First-principles data

Calculations on AlCl3 on clean Co(0001) (molecularly adsorbed at 1.19 per nm²) with r²SCAN+rVV10 (remark: at best metastable, as a reacted form is lower in r2SCAN+rVV10) yield a net Bader charge on the adsorbate of 0.02 e, a work function change on adsorption of 0.17 eV and a magnitude of the adsorbate's Hirshfeld spin moment of 0.11 μB.
Calculations on Al(Me-amd)Cl adsorbed on Al/Ni-terminated NiAl(110) (Me-amd: N,N'-dimethylacetamidinate) with rev-vdW-DF2 yield a net Bader charge on the adsorbate of 0.39 e, a work function change on adsorption (one adsorbate per 0.94 nm²) of -0.98 eV and a highest harmonic wavenumber of the adsorbate of 3053 cm-1.
Calculations on atomic hydrogen adsorbed on iridium (111) with phosphorus preadsorbed at 5.0 atoms/nm² (supercell area of 1.61 nm²) with rev-vdW-DF2 yield a net Bader charge on the adsorbate of -0.07 e, a work function change on adsorption of 0.01 eV and a highest harmonic wavenumber of the adsorbate of 2111 cm-1.
With rev-vdW-DF2, we obtain for atomic hydrogen adsorbed on molybdenum (110) with chlorine preadsorbed at 8.9 atoms/nm² (supercell area of 1.12 nm²) (remark: the layer rearranges into a higher form than its reference, and a lower one may exist) a net Bader charge on the adsorbate of -0.40 e, a work function change on adsorption of -0.02 eV and a highest harmonic wavenumber of the adsorbate of 1298 cm-1.
With rev-vdW-DF2, we obtain for NH3 adsorbed on Ru(0001) precovered with 1.9 chd per nm² (1.59 nm² cell, chd: 1,3-cyclohexadiene) a net Bader charge on the adsorbate of 0.10 e, a work function change on adsorption of -0.17 eV and a highest harmonic wavenumber of the adsorbate of 3420 cm-1.
With r²SCAN+rVV10, we obtain for adsorption system of CF$_3$COOH on hydroxylated HfO$_2$($\bar{1}$11) (monoclinic phase), 2.3 terminal and 2.3 bridging OH nm^-2 (adsorbed as the whole molecule, 0.76 per square nanometre) (remark: at best metastable, as a reacted form is lower in r2SCAN+rVV10; a bond of the surface opens) a net Bader charge on the adsorbate of -0.21 e and a vacuum level shift on adsorption of 0.40 eV.
Calculations on Hf(HI)(NH)I$_2$ adsorbed on the Hf/N-terminated HfN(100) surface with rev-vdW-DF2 (remark: the program warned about an electronic state) yield a net Bader charge on the adsorbate of -1.01 e, a work function change on adsorption (one adsorbate per 1.03 nm²) of 1.17 eV and a highest harmonic wavenumber of the adsorbate of 3426 cm-1.
Calculations on AlCl3 adsorbed on bare Al(111) (coverage 0.91 per nm², intact) with r²SCAN+rVV10 (remark: some Bader basins are ill defined) yield a net Bader charge on the adsorbate of -1.08 e.
With r²SCAN+rVV10, we obtain for BCl$_3$(ads) on β-Si$_3$N$_4$(0001), surface termination 6.0 NH$_2$/nm² + 6.0 NH/nm² (adsorbed as the whole molecule, 0.67 per square nanometre) a net Bader charge on the adsorbate of -0.08 e and a vacuum level shift on adsorption of 1.29 eV.
With rev-vdW-DF2, we obtain for cyclo[C(CHCH3)CHCHCHCH] adsorbed on Si-terminated CoSi2(111) precovered with 16.1 Si per nm² (supercell area of 1.49 nm²) a net Bader charge on the adsorbate of -1.08 e, a work function change on adsorption of -0.49 eV and a highest harmonic wavenumber of the adsorbate of 3131 cm-1.
Calculations on SiH2Cl adsorbed on Si-terminated C54-TiSi2(111) precovered with 10.3 Cl per nm² (1.36 nm² cell) with rev-vdW-DF2 (remark: the surface itself rearranges; an adsorbed state may be short-lived; the layer has a lower arrangement that the search missed; may include a further rebuilding of the surface) yield a net Bader charge on the adsorbate of 0.12 e, a work function change on adsorption of 0.02 eV and a highest harmonic wavenumber of the adsorbate of 2262 cm-1.
With r²SCAN+rVV10, we obtain for atomic Cl adsorbed on bare Rh(111) (coverage 1.01 per nm²) a net Bader charge on the adsorbate of -0.41 e, a work function change on adsorption of -0.03 eV and a magnitude of the adsorbate's Hirshfeld spin moment of 0.00 μB.
Calculations on W(CO)$_6$ adsorption on the pristine TiN(111) slab with Ti termination (adsorbed as the whole molecule, 1.08 per square nanometre) with r²SCAN+rVV10 (remark: the slab's magnetism is unchecked; the slab's magnetism is probably much exaggerated) yield a net Bader charge on the adsorbate of -6.18 e and a work function change on adsorption of 0.51 eV.
With r²SCAN+rVV10, we obtain for F2 adsorbed on α-cristobalite SiO2(101) with 4.9 Si-CH3 per nm² (coverage 0.61 per nm², intact) (remark: at best metastable, as a reacted form is lower in r2SCAN+rVV10) a net Bader charge on the adsorbate of -0.07 e and a vacuum level shift on adsorption of 0.10 eV.
With r²SCAN+rVV10, we obtain for SiF$_2$ on clean α-Al$_2$O$_3$(0001) (adsorbed as the whole molecule, 0.73 per square nanometre) (remark: partly dissociated, with a bond stretched by over 18%; at best metastable, as a reacted form is lower in r2SCAN+rVV10) a net Bader charge on the adsorbate of -0.02 e and a vacuum level shift on adsorption of 0.24 eV.
Calculations on adsorbed CH$_2$NH$_2$ on Si-terminated tetragonal MoSi$_2$(112) with rev-vdW-DF2 yield a net Bader charge on the adsorbate of -0.61 e, a work function change on adsorption (one adsorbate per 1.24 nm²) of -0.71 eV and a highest harmonic wavenumber of the adsorbate of 3387 cm-1.